Calculations on hexagonal Li2Cr3NbO8 (#186) with r2SCAN+U yield a net magnetic moment of 0.00 μB per atom.